We ran r2SCAN+rVV10 on an α-In2Se3-type monolayer of Al2SeTe2 (Se-Al-Te-Al-Te from the bottom) (relaxed from a polar start, fourfold metal below and sixfold above) (remark: not checked against measurements; another form is lower than the polar one) and found that its distance between the top and bottom atomic planes is 6.68 Å, its height of the central anion above the average metal height is 0.408 Å, its out-of-plane dipole moment per unit area P_2D (positive upward) is -12.40 pC/m and its electric potential of the vacuum above relative to the vacuum below is -1.400 V.
We ran r2SCAN+rVV10 on α-In₂Se₃-type monolayer AlGaSe₃ (Se-Al-Se-Ga-Se, bottom to top) (relaxed from a polar start, fourfold metal below and sixfold above) (remark: not checked against measurements; another form is lower than the polar one) and found that its distance between the top and bottom atomic planes is 6.26 Å, its height of the central anion above the average metal height is 0.336 Å, its out-of-plane dipole moment per unit area P_2D (positive upward) is -12.59 pC/m and its electric potential of the vacuum above relative to the vacuum below is -1.422 V.